Simulation summary

An O atom (bonded to 1 In and 2 Ga; to 2 In and 1 Ga without the defect; 3.05 Å from the defect) at interstitial H (charge -1; as H on metal; nearest metals In at 1.8 Å, Zn at 2.1 Å, In at 2.8 Å, Ga at 3.1 Å and Zn at 3.3 Å) in melt-quenched amorphous InGaZnO4 (quench rate 270 K/ps) was studied in r²SCAN (remark: such values missed their lab check; a learned potential made the glass; usually not the lowest form at this charge; includes a lasting rearrangement of the glass), where its oxygen-17 quadrupolar coupling C_Q equals 5.05 MHz and its asymmetry parameter of the nuclear quadrupole interaction equals 0.53.